Simulation summary

| crystal | space group | case | method | result |
|---|---|---|---|---|
| CdGaSbSe | R3m | on the lattice of CdGaAsSe | PET-OMat-S (machine-learned potential) | lowest optical phonon at the zone centre (negative if imaginary) 20.27 cm⁻¹ |
| ordered Mg0.25Cd0.75Te | P3m1 | [1-100] axis strained uniaxially by +1% | MACE-MPA-0 (machine-learned potential) | lowest optical phonon at the zone centre (negative if imaginary) 23.58 cm⁻¹ |
| Pd3Cu | Pmmm | - | GGA-PBEsol | lowest optical phonon at the zone centre (negative if imaginary) 95.63 cm⁻¹; electron-phonon coupling constant λ 0.389; electrons' mean free path at 300 K 8.292 nm |
| Zr3RuCd2 | P4/mmm | on the lattice of Ti3RuCd2 | r²SCAN | lowest optical phonon at the zone centre (negative if imaginary) 81.40 cm⁻¹ |
| Ca2In2Se5 | P-3m1 | - | rev-vdW-DF2 | lowest optical phonon at the zone centre (negative if imaginary) 23.83 cm⁻¹ |
| Ca3AuN | Pm-3m | -1.2% uniaxial strain along [001] | optB88-vdW | lowest optical phonon at the zone centre (negative if imaginary) 74.06 cm⁻¹ |
| ordered BeCdSe0.5Te1.5 | Fmm2 | - | optPBE-vdW | lowest optical phonon at the zone centre (negative if imaginary) 58.78 cm⁻¹ |
| ordered CaCuAs0.5Sb0.5 | P-6m2 | - | LDA | lowest optical phonon at the zone centre (negative if imaginary) 31.36 cm⁻¹ |
| CsYBiH | P3m1 | - | r²SCAN+D3(BJ)-ATM | lowest optical phonon at the zone centre (negative if imaginary) 45.79 cm⁻¹; mean electronic relative permittivity 5.402; long-wavelength refractive index (mean over directions) 2.324; birefringence (extraordinary less ordinary index) -0.388 |
| KAgF2 | P63/mmc | - | r²SCAN | lowest optical phonon at the zone centre (negative if imaginary) 32.85 cm⁻¹; mean electronic relative permittivity 2.553; long-wavelength refractive index (mean over directions) 1.598; birefringence (extraordinary less ordinary index) -0.033 |
| MgAs2O6 | P-31m | [11-20] axis strained uniaxially by -1.6% | GGA-PBEsol | lowest optical phonon at the zone centre (negative if imaginary) 189.3 cm⁻¹ |
| Ga6AlAsSb6 | Imm2 | +1% strain along [100], no Poisson relaxation | HSE06 | lowest optical phonon at the zone centre (negative if imaginary) 41.76 cm⁻¹ |